Calculated properties

We ran r2SCAN+rVV10 on a surface Ge atom (bonded to 3 Ge, and to N of the adsorbate; 0.3 Å below the adsorbate-free surface's top heavy atom) beside reacted Ta(NMe2)5 (split into C8H24N4Ta (on Ge) and C2H6N (on Ge)) on bare (100)-oriented germanium surface with asymmetric dimers in a primitive (2×2) pattern (adsorbed at an areal density of 0.78/nm²) (remark: other products may be lower) and found that its minimum Ge–Ge bond length is 2.47 Å, its max. Ge-Ge bond distance is 2.58 Å and its germanium–nitrogen bond distance to the adsorbate is 1.89 Å.